First-principles data

- TlRh(SO4)2 [C2/m]: hybrid DFT (HSE06) calculated energy band gap 3.30 eV
- half-Heusler DyPtBi: DFT (r2SCAN) average volume per atom 24.9 Å³ per atom
- beta′-molybdenum trioxide: hybrid DFT (HSE06) calculated energy band gap 2.83 eV [experimental value: MoO3 (α, orthorhombic): band gap = 3.0 eV (bulk, approximate value)]
- Ca₂Sn₂S₅ [Cmc2₁]: r2SCAN+rVV10 bulk modulus 25 GPa